Calculated properties

low-density non-crystalline InGaZnO4 (mass density 5.24 g/cm³), Ga atom (bonded to 4 O; 3.91 Å from the defect) at an O vacancy holding one H (charge -1; as H on metal; the missing O was bonded to 2 In, 1 Ga and 1 Zn; nearest metals Zn at 1.8 Å, Ga at 1.9 Å, In at 2.0 Å, In at 2.6 Å and In at 3.8 Å) / DFT-r2SCAN (remark: not checked against measurements; a learned potential made the glass; it may ionize in a larger cell; metals trap two of the electrons, and in HSE06 such forms are almost never as stable as charge +1; without the cell's charged background, about 0.2 eV higher per unit of positive charge; with the core hole its sign may differ) / initial-state Ga 1s binding-energy shift (relative to its element's mean in the defect-free film): -0.02 eV / initial-state Ga 1s binding-energy shift (relative to the same atom without the defect): -0.01 eV